{"compound": "Rh(PF3)_ads → Rh_ads + PF3_ads on rhodium (100)", "method": "rev-vdW-DF2", "remark": "the saddle is mainly another motion than the bond's breaking", "d_TS(Rh-F), breaking bond [Å]": 2.35, "ν‡ (magnitude of the imaginary frequency, fixed slab) [1/cm]": 22, "q_ads(TS), net Bader charge [e]": -0.03, "ZPE(TS) − ZPE(reactant state) [eV]": 0.00}